## TiN deposited on GaN(10-10)
r2SCAN with HSE06 band edges results
remark: this method failed its lab check
ΦBn: 0.71 eV
ΦBp: 2.44 eV
observed: TiN on GaN: Schottky barrier for electrons 0.46 eV (single crystal, (0001) face, 273 K, n-type, sputtered contact film also contains alpha-Ti, current-voltage)

## PdSi deposited on Si(001), with F segregation
r2SCAN with HSE06 band edges results
remark: this method failed its lab check
ΦBn: 0.63 eV
ΦBp: 0.49 eV

## W(110) [Im-3m]/tetragonal AlInAs2(001) [zincblende (100)] contact
r2SCAN+rVV10 with HSE06 band edges results
remark: this method failed a lab check: a barrier's change between two metals on one substrate
ΦBn: 0.65 eV
ΦBp: 0.74 eV

## Al in place of Si at the interface of MoSi2(110) on Si(111), 1.95×10¹⁴ per cm²
HSE06 results
remark: an idealized interface; the same calculation in r2SCAN failed its lab check
Schottky barrier height for electrons: 0.68 eV
p-type Schottky barrier height: 0.47 eV

## Ir(111) coating on orthorhombic perovskite-structured YAlO3(001)
r2SCAN+rVV10 with HSE06 band edges results
ΦBn: 3.84 eV

## amorphous Zr0.8Ga0.2O1.9/4H-SiC heterojunction
r2SCAN with hybrid band edges results
remark: a learned potential made the glass; this method failed a lab check: barrier for electrons
conduction-band offset ΔEc (Zr0.8Ga0.2O1.9 relative to 4H-SiC): 0.308 eV

## ErPt2 deposited on GaAs(110)
r2SCAN with HSE06 band edges results
remark: this method failed its lab check; 4f levels left out
ΦBn: 0.60 eV
ΦBp: 0.62 eV

## PtAl2 deposited on GaAs(001)
r2SCAN with HSE06 band edges results
remark: this method failed its lab check
ΦBn: 0.86 eV
ΦBp: 0.37 eV

## Au(001) coating on fluorite-structured CeO2(111)
r2SCAN+rVV10 with HSE06 band edges results
ΦBn: 0.95 eV

## Pm-3m NdZn(100) on Fd-3m Ge(100)
r2SCAN+rVV10 with HSE06 band edges results
remark: this method failed a lab check: a barrier's change between two metals on one substrate; 4f levels left out
ΦBn: 0.31 eV
ΦBp: 0.36 eV

## Ir2Si on N-terminated diamond(111)
r2SCAN with HSE06 band edges results
remark: this method failed its lab check
ΦBn: 0.73 eV
ΦBp: 4.57 eV

## trigonal Sc2C(01-11)/monoclinic Y2SiO5(10-1) contact
r2SCAN+rVV10 with HSE06 band edges results
remark: this method failed a lab check: a barrier's change between two metals on one substrate
ΦBn: 1.32 eV
ΦBp: 5.24 eV

## ScNi on AlN(10-10)
r2SCAN with HSE06 band edges results
remark: this method failed its lab check
ΦBn: 2.24 eV
ΦBp: 3.37 eV

## ZrSi2 on Si(001), with segregated Te
r2SCAN with HSE06 band edges results
remark: this method failed its lab check
ΦBn: 0.30 eV
ΦBp: 0.82 eV

## orthorhombic PdGe(101)/cubic AlSb(100) contact
r2SCAN+rVV10 with HSE06 band edges results
remark: this method failed a lab check: a barrier's change between two metals on one substrate
ΦBn: 1.18 eV
ΦBp: 0.37 eV

## cubic TmMg(100)/cubic KH(100) contact
r2SCAN+rVV10 with HSE06 band edges results
remark: this method failed a lab check: a barrier's change between two metals on one substrate; 4f levels left out
ΦBn: 0.60 eV
ΦBp: 3.90 eV

## ErGa2 on Si(001)
r2SCAN with HSE06 band edges results
remark: this method failed its lab check; 4f levels left out
ΦBn: 0.17 eV
ΦBp: 0.95 eV

## cubic LaCd(110)/orthorhombic ScAlN2(110) [wurtzite (10-10)] contact
r2SCAN+rVV10 with HSE06 band edges results
remark: this method failed a lab check: a barrier's change between two metals on one substrate
ΦBn: 1.42 eV
ΦBp: 2.79 eV

## Ag(001) coating on olivine-structured BeAl2O4(100)
r2SCAN+rVV10 with HSE06 band edges results
ΦBn: 5.32 eV

## ZrSi deposited on InP(110)
r2SCAN with HSE06 band edges results
remark: this method failed a lab check: a barrier's change between two contacts on one III–V crystal; this method failed a lab check: a barrier's change between two nitrides or other such compounds on Si or Ge
ΦBn: 0.34 eV
ΦBp: 1.00 eV

## Ti3Rh5 on 3C-SiC(001)
r2SCAN with HSE06 band edges results
remark: this method failed its lab check
ΦBn: 0.82 eV
ΦBp: 1.40 eV

## cubic HfW2(111)/hexagonal BeO(0001)A contact
r2SCAN+rVV10 with HSE06 band edges results
remark: this method failed a lab check: a barrier's change between two metals on one substrate
ΦBn: 4.89 eV
ΦBp: 4.71 eV

## cubic HoTl(110)/cubic Gd2Ti2O7(110) contact
r2SCAN+rVV10 with HSE06 band edges results
remark: this method failed a lab check: a barrier's change between two metals on one substrate; 4f levels left out
ΦBn: 0.48 eV
ΦBp: 4.01 eV

## hexagonal Cr2AlC(0001)/cubic Li2AgSb(110) contact
r2SCAN+rVV10 with HSE06 band edges results
remark: this method failed a lab check: a barrier's change between two metals on one substrate
ΦBn: 0.66 eV
ΦBp: 0.00 eV